DFT results

Formula & System & Method & Remark & Base-10 logarithm of the uptake rate on Ru(0001) relative to SiO2 at 150 °C \\
\hline
clean Ru(0001) compared with amorphous SiO2 with an OH density of 4.1 nm⁻² & initial uptake of tricarbonyl(trimethylenemethane)ruthenium after the inhibitor butanal (100 Pa; a layer with a one-molecule gap in each cell wherever it stays), precursor pressure of 10 Pa & transition-state theory on r2SCAN+rVV10 (no better than guessing on published processes) & this method missed its lab check on sticking probabilities; first steps on ideal surfaces, not a film's selectivity; one patch of a glass that a learned potential made; the reference surface relaxed to a lower form; the slab has a lower form; this approach missed its lab check on selectivity; uptake on Ru(0001) is rough & 7.4 \\